With rev-vdW-DF2, we obtain for Al2Te3 bilayer (α-In2Se3 type) with the upper layer fourfold side down on the lower layer fourfold side up, sliding from AcBbA BcCaB to AcBbA CaAbC (sites lettered from the bottom, anions in capitals) (remark: not checked against measurements) a lattice constant (fixed at the lone layer's) of 4.094 Å, a change in the electrostatic potential step (vacuum above minus below) of 36.6 mV, a switchable 2D polarization (half the magnitude of the change in the vertical dipole per area) of 0.162 pC/m, a 2D elastic constant C11 of one layer of 76.6 N/m and a 2D elastic constant C12 of one layer of 26.4 N/m.